Calculated properties

PBEsol on HSE06 geometries predicts that Fe on Ga's site next to Sn on Ga's site in wurtzite GaN in P63mc (charge 0, spin 2, about Cs symmetry, nucleus: Ga with 4 N at 1.91 to 1.96 Å, 3.13 Å from the atom with the most spin, mean of 2 alike) has a quadrupole coupling eQVzz/h of ⁶⁹Ga of -8.84 MHz and a net spin on the atom (in its Voronoi cell) of 0.013 electrons.

PBEsol on HSE06 geometries predicts that the complex formed by a substitutional N impurity at the O site and a substitutional Mg impurity at the Ga site in beta-Ga$_{2}$O$_{3}$ (charge +3, spin 1/2, on the O site with 3 Ga at a mean 1.91 Å and the Ga site with 6 O at a mean 2.00 Å, about C1 symmetry, nucleus: Ga with 6 O at 1.89 to 2.25 Å, 3.01 Å from the atom with the most spin) has a quadrupole coupling eQVzz/h of ⁶⁹Ga of 22.2 MHz and a net spin on the atom (in its Voronoi cell) of 0.002 electrons.